Computed values

LuScAl2O6 (space group R3); WC (remark: doubtful: it includes the strain energy of another functional's geometry); mixing energy relative to LuSc3O6 and LuAl3O6 in the R3 structure -19.96 meV per atom